{"formula": "InZr3N2", "sg": "P6_3/mmc, no. 194", "case": "neutral Zr antisite on the In site (ZrIn), 36-atom supercell, referenced to the pure elements", "xc": "r2SCAN", "formation energy E_f [eV]": 0.6}
{"formula": "(100) GaMnB surface", "sg": "Cmmm, no. 65", "case": "slab thickness = 8.4 Å", "xc": "r2SCAN", "avg. NN distance rNN [Å]": 2.073, "extent of the slab's atomic coordinates along the surface normal [Å]": 7.438, "shortest interatomic distance d_min [Å]": 1.741}
{"formula": "Sc5GeS5", "case": "(100)-oriented film, thickness: approx. 11 Å, indexing: ordered cell, substitution: Y for outermost Sc", "xc": "HSE06", "DOS near EF (about ±0.2 eV) [states/eV per atom]": 0.229}
{"formula": "(010) Zn3Hg2S4Se surface", "sg": "Cm, no. 8", "case": "slab thickness = 5.9 Å", "xc": "r2SCAN", "VBM depth below vacuum [eV]": 6.0}
{"formula": "ZnAuMgBa", "sg": "R3m, no. 160", "xc": "rev-vdW-DF2", "computed E_gap [eV]": 0.0}
{"formula": "Te2O3Cl2", "sg": "P-1", "xc": "r²SCAN+D3(BJ)", "cell volume per atom [A^3/atom]": 20}
{"formula": "Hf4VN4", "sg": "I4/m", "case": "(110) surface, 9.8 Å film", "xc": "r²SCAN+SOC", "computed E_gap [eV]": 0.0}
{"formula": "SrAu2SnS4", "sg": "I222", "case": "(100) surface, 12.9 Å film", "xc": "PBEsol+D3(BJ)", "remark": "doubtful: it includes the strain energy of another functional's geometry", "γ_surf [J/m^2]": 0.8}
{"formula": "(001) NiBaSi surface", "sg": "Cmce, no. 64", "case": "slab thickness = 11.3 Å", "xc": "r²SCAN+rVV10", "DOS near EF (about ±0.2 eV) [states/eV per atom]": 0.803}
{"formula": "Cs2ZnSnTe3Se", "sg": "Cm", "xc": "GAM", "hole eff. mass (directional harmonic avg.) [m₀]": 0.603, "ΔE_mix vs. I-42m Cs2ZnSnTe4 and I-42m Cs2ZnSnSe4 [meV per atom]": 7.332}
{"formula": "Mg2Sc3MnS8", "sg": "R-3m", "case": "Na substituting for Mg, 1 in 4", "xc": "HSE06", "remark": "doubtful: it includes the strain energy of another functional's geometry", "substitution energy E_sub [eV]": 1.8}
{"formula": "(110) CuAg4 surface", "sg": "P4/nmm, no. 129", "case": "slab thickness = 8.1 Å", "xc": "HSE06", "remark": "doubtful: it includes the strain energy of another functional's geometry", "γ_surf [J/m^2]": 0.9}
{"formula": "Ag3PSe4", "sg": "Pmn2_1, no. 31", "case": "Au-on-P substitution (AuP), 1 out of 4", "xc": "optPBE-vdW", "remark": "doubtful: it includes the strain energy of another functional's geometry", "substitution energy E_sub [eV]": 1.6}
{"formula": "Pb4MgS5", "sg": "C2/m, no. 12", "case": "Au-on-Pb substitution (AuPb) (site 1 of 2), 1 out of 12", "xc": "HSE06", "remark": "doubtful", "substitution energy E_sub [eV]": 2.1}
{"formula": "InScS2", "sg": "P6_3/mmc, no. 194", "xc": "r2SCAN", "formation enthalpy [eV atom⁻¹]": -1.5}
{"formula": "MgGeO3", "sg": "P2_1/m, no. 11", "xc": "mTASK", "conduction-band effective mass [m₀]": 0.47}
{"formula": "Al2CuSe4", "sg": "P-42m, no. 111", "case": "Sb-on-Se substitution (SbSe), 1 out of 16", "xc": "r²SCAN-L", "remark": "doubtful: it includes the strain energy of another functional's geometry", "substitution energy E_sub [eV]": 1.4}
{"formula": "(010) GeSiCSn surface", "sg": "Pmm2, no. 25", "case": "slab thickness = 9.4 Å", "xc": "MACE-MPA-0 (machine-learned potential)", "γ_surf [J/m^2]": 0.9}
{"formula": "Ba2PI", "sg": "R-3m", "xc": "HSE12", "computed largest energy gap near the Fermi level [eV]": 2.298, "computed highest occupied to lowest unoccupied eigenvalue gap [eV]": 2.298}
{"formula": "Pt2NiCu5", "sg": "Pmmm", "xc": "HSE06", "DOS near EF (about ±0.4 eV) [states/eV per atom]": 0.372}
{"formula": "Tl2MgCl4", "sg": "C2/m, no. 12", "xc": "HSE06", "lattice parameter a [Å]": 13.24, "lattice parameter b [Å]": 3.879, "cell length c [Å]": 8.372, "angle β between the conventional lattice vectors a and c [degrees]": 113.7}
{"formula": "Sc10In3Te3", "sg": "P-62m", "case": "Ga substituting for In, 1 in 6", "xc": "r²SCAN+SOC", "DOS near EF (about ±0.4 eV) [states/eV per atom]": 0.767}
{"formula": "(11-20) CuCaAs surface", "sg": "P-6m2, no. 187", "case": "slab thickness = 10.2 Å", "xc": "HSE06", "VBM depth below vacuum [eV]": 3.9}
{"formula": "ZrHfCN", "sg": "P3m1, no. 156", "case": "neutral C vacancy (VC) (site 2 of 3), 36-atom supercell", "xc": "r²SCAN+SOC", "DOS near EF (about ±0.4 eV) [states/eV per atom]": 0.241}